cubic Sc4P3Se in Pm-3m
functional: r2SCAN
Hill-averaged Poisson ratio: 0.218
isotropic aggregate VP: 7.147 km s⁻¹
S-wave velocity of the polycrystalline material: 4.290 km s⁻¹
Debye temperature ΘD from the average sound velocity: 528.7 K

monoclinic NbPt4Pd2(100) surface in C2/m, 8.7-Å-thick slab
functional: r2SCAN
surface energy per unit area: 2.04 J/m^2

SC16 GaAs in Pa-3, Ge substituting for As, 1 in 16
functional: LDA
remark: doubtful: it includes the strain energy of another functional's geometry
substitutional energy: 0.75 eV

AlGeO3 in P-31m
functional: MACE-MPA-0 (machine-learned potential)
frequency of the lowest Γ-point optical mode (negative values denote imaginary frequencies): 188.1 cm^-1

Heusler MnCo2Si, rhenium substituting for cobalt, 1 in every 16 substituted
functional: PBEsol
substitutional energy: 0.95 eV

La5PtZn4 in P4/mmm, (101) surface, 14.5 Å film
functional: PBEsol
remark: doubtful: the cell, or its vacuum, may be too small for this result
surface energy per unit area: 0.99 J/m^2

tetragonal Co2AlGe in P4/mmm, neutral vacancy on the aluminum sublattice, 32-atom cell, chemical potentials of the pure elements
functional: r2SCAN
formation energy: 1.66 eV

Zr4Au4AlGa3 in P-43m
functional: HSE06
bulk modulus B: 129 GPa

Co2IrCu3Al3 in Fmm2
functional: PET-OMat-S (machine-learned potential)
S-wave velocity of the polycrystalline material: 2.843 km s⁻¹
Debye temperature ΘD from the average sound velocity: 408.1 K

Sc2InAl3N6 in Pmm2, P substituting for N (next to 4 Al and 2 In), 1 in 24
functional: r2SCAN
a-axis length: 3.059 Å
lattice constant b: 4.479 Å
lattice parameter c: 9.194 Å
average nearest-neighbor distance at the 6-coordinate dopant site: 2.371 Å
atomic volume change ΔΩ/Ω0: 4.069 %

BeZn2Se2Te in P3m1, (11-20) surface, 8.0 Å film
functional: HSE06
conduction band minimum below the vacuum level: 3.18 eV

monoclinic In3AlSe6 in Cm, phosphorus substituting for selenium (site 2 of 6), 1 in every 18 substituted
functional: LDA
remark: doubtful: it includes the strain energy of another functional's geometry
substitutional energy: 2.23 eV

rhombohedral Rh3Co4 in R3m
functional: PBEsol
remark: without LO-TO splitting
ω_max(Γ): 282 cm^-1

cubic HfZrRuRh(110) surface in F-43m, 6.9-Å-thick slab
functional: r2SCAN
average nearest-neighbour interatomic distance: 2.743 Å
z_max − z_min of the slab's atomic positions: 4.741 Å
minimum atomic pair distance r_min: 2.653 Å

Y2HfPt3Si4 in P-4m2, Ni substituting for Pt (8-fold site), 1 in 9
functional: BLYP
average DOS within approximately ±0.4 eV of the Fermi level: 0.375 states/eV per atom

MgCuP in P63/mmc, Ga substituting for Mg, 1 in 24
functional: r2SCAN
a-axis length: 3.897 Å
lattice parameter c: 7.105 Å
average nearest-neighbor distance at the 12-coordinate dopant site: 2.928 Å
atomic volume change ΔΩ/Ω0: 0.621 %

Cd2ZnHg3S3Se3 in Cm
functional: r2SCAN
photon energy at which the absorption coefficient reaches 10 μm⁻¹: 2.090 eV
optical reflectivity at a wavelength of 589 nm: 25.59 %
real refractive index (589 nm): 2.960
absorption index k at 589 nm: 0.480
real refractive index (193 nm): 1.817
absorption index k at 193 nm: 1.692

tetragonal VNi8(110) surface in I4/mmm, 10.4-Å-thick slab
functional: r2SCAN
average nearest-neighbour interatomic distance: 2.411 Å
z_max − z_min of the slab's atomic positions: 8.667 Å
minimum atomic pair distance r_min: 2.372 Å

tetragonal AuAl8(001) surface in I4/mmm, 6.0-Å-thick slab
functional: HSE03
remark: doubtful: it includes the strain energy of another functional's geometry
surface energy per unit area: 0.97 J/m^2

monoclinic boron disulfide in P21/c
functional: mBEEF
theoretical max. energy gap near EF: 2.873 eV
theoretical E_gap (HOMO-LUMO): 2.873 eV

tetragonal Ni3ZnAl2(110) surface in P4/mmm, 8.1-Å-thick slab
functional: HSE06
theoretical band gap: 0.00 eV

monoclinic LuBiO4(010) surface in C2/c, 16.4-Å-thick slab
functional: HSEsol+SOC
theoretical band gap: 2.33 eV

monoclinic MoIr5(010) surface in C2/m, 7.7-Å-thick slab
functional: r2SCAN
surface energy per unit area: 3.31 J/m^2

tetragonal ZrVSb(100) surface in I4/mmm, 8.0-Å-thick slab
functional: r2SCAN
surface energy per unit area: 1.62 J/m^2